{"compound": "Pb2Sn2Se2TeS", "space_group": "#25", "method": "HSE06", "remark": "doubtful: it includes the strain energy of another functional's geometry", "ΔE_mix vs. Pmm2 PbSnSeTe and Pmm2 PbSnSeS [meV/atom]": 12.38}